| formula | space group | theory | formation energy [eV/atom] |
|---|---|---|---|
| CsRh$_2$Ge$_2$ | I4/mmm, tetragonal | DFT-r2SCAN | -0.47 |
| ψ-Au$_3$In$_2$ | - | r²SCAN+rVV10 | -0.20 |